First-principles data

compound	space group	case	method	highest power factor over relaxation time (300 K) [×10¹⁰ W/(m K² s)]	highest power factor over relaxation time (600 K) [×10¹⁰ W/(m K² s)]	highest power factor over relaxation time (900 K) [×10¹⁰ W/(m K² s)]
Ca4Te2SeS	P2/m	electrons	r2SCAN+SOC	10	29	52